First-principles data

[DFT (r2SCAN)] CuBC4N4 in P-43m, -1.5% uniaxial strain along [001]: theoretical density = 1.899 g cm⁻³, mean NN distance = 1.273 Å, minimum first-shell distance around B = 1.583 Å, longest B–X distance (X = first-shell neighbor) = 1.583 Å, mean transverse strain ε_trans = 0.698 % [experiment: unstrained CuBC4N4 (P-43m): density = 1.94 g/cm³ (experimental density, not X-ray)]
[rVV10] CdPb₂As₂ in R-3m, No. 166, at the lattice parameters of CdSn₂As₂ (remark: without LO-TO splitting): maximum zone-center phonon frequency (no LO-TO splitting) = 160 cm-1